First-principles data

When triclinic RbB2F7 (space group P1, triclinic) is calculated with DFT (r2SCAN) (remark: without LO-TO splitting), the highest Γ-point phonon frequency is 1254 cm^-1.
We ran DFT (r2SCAN) on cubic thallium lead lutetium fluoride (TlPbLuF6) (space group F-43m, cubic) (remark: without LO-TO splitting) and found that its highest Γ-point phonon frequency is 535 cm^-1.
When ZrF4 (space group C2/c) is calculated with DFT (r2SCAN) (remark: without LO-TO splitting), the highest Γ-point phonon frequency is 663 cm^-1.
We ran DFT (r2SCAN) on BaSrNp2N6 (space group I222) (remark: without LO-TO splitting) and found that its highest Γ-point phonon frequency is 833 cm^-1.
We ran DFT (r2SCAN) on orthorhombic yttrium bismuth oxide (YBi3O6) (space group Pmn2_1, orthorhombic) (remark: without LO-TO splitting) and found that its highest Γ-point phonon frequency is 674 cm^-1.
We ran r2SCAN+rVV10 on tetragonal lithium copper fluoride (LiCuF4) (space group I4/mcm, tetragonal) (remark: without LO-TO splitting) and found that its highest Γ-point phonon frequency is 658 cm^-1.
When rhombohedral NaSr3SbO6 (space group R-3c, rhombohedral) is calculated with DFT (r2SCAN) (remark: without LO-TO splitting), the highest Γ-point phonon frequency is 644 cm^-1.
We ran r2SCAN+rVV10 on monoclinic NbO2(ClO2) (space group Cm, monoclinic) (remark: without LO-TO splitting) and found that its highest Γ-point phonon frequency is 976 cm^-1.
When trigonal Pb2SeI2 (space group P-3m1, trigonal) is calculated with r2SCAN+rVV10 (remark: without LO-TO splitting), the highest Γ-point phonon frequency is 136 cm^-1.
We ran DFT (r2SCAN) on KAlF4 (space group Amm2) (remark: without LO-TO splitting) and found that its highest Γ-point phonon frequency is 698 cm^-1.
We ran r2SCAN+rVV10 on monoclinic CaGeP2S6 (space group P2_1, monoclinic) (remark: without LO-TO splitting) and found that its highest Γ-point phonon frequency is 634 cm^-1.
When ScOI (space group P21/c) is calculated with DFT (r2SCAN) (remark: without LO-TO splitting), the highest Γ-point phonon frequency is 549 cm^-1.
We ran r2SCAN+rVV10 on RbSbB6O12 (space group R-3) (remark: without LO-TO splitting) and found that its highest Γ-point phonon frequency is 1513 cm^-1.
When LiCaAs (space group P63/mmc) is calculated with r2SCAN+rVV10 (remark: without LO-TO splitting), the highest Γ-point phonon frequency is 441 cm^-1.
We ran DFT (r2SCAN) on orthorhombic calcium titanium oxide (Ca2TiO4) (space group Pmc2_1, orthorhombic) (remark: without LO-TO splitting) and found that its highest Γ-point phonon frequency is 821 cm^-1.
We ran DFT (r2SCAN) on tetragonal NbO(AsO4) (space group P4/n, tetragonal) (remark: without LO-TO splitting) and found that its highest Γ-point phonon frequency is 979 cm^-1.